formula; space group; case; theory; result
Cu3ScO6; Cmmm; -; Meep, on r2SCAN+U with the gap of HSE06; "ER of the wire-grid polarizer (WGP) at 248 nm 14.8 dB; optical transmission through the wire-grid polarizer (WGP) at 248 nm 39 %"
InSiAs; Imm2; temperature: 300; HSE; lattice thermal conductivity along the c axis at 300 K (BTE, HSE06) 17.87 W/m·K
TiNbRu2; Fm-3m; (111) surface; GGA-PBEsol; E_surf 2.6 J/m²
BaNb4O6; P4/mmm; -; r²SCAN; "D_calc 6.96 g cm⁻³; decomposition energy (negative if stable) -3 meV per atom; cohesive energy (E_coh) 6.74 eV atom⁻¹; electronic density of states at the Fermi level N(EF) 0.21 per eV per atom"
YCu3Be2; P6/mmm; -; r²SCAN; bulk modulus B0 118 GPa
NaSrLaZn3O6; P1; -; r²SCAN; "aa component of the lattice thermal conductivity tensor at 300 K (BTE with r2SCAN force constants) 1.58 W/m·K; b-axis κl at T = 300 K obtained by solving the BTE with the r²SCAN functional 1.70 W/m·K; κL along c at 300 K (r2SCAN-BTE) 2.02 W/m·K; phonon mean free path at 50% cumulative lattice thermal conductivity at 300 K (BTE, r2SCAN) 13.0 nm; κL (avg., isotopically pure, 300 K, r2SCAN-BTE) 1.77 W/m·K; Γ_4ph/Γ_total of heat-carrying phonons at 300 K (r2SCAN, BTE) 22.0 %"
LiGa3SnP4; R3m; -; r2SCAN+rVV10; bulk modulus B0 60 GPa
MgNbB4; Pmmm; (021) surface plane; r²SCAN; work function 4.3 eV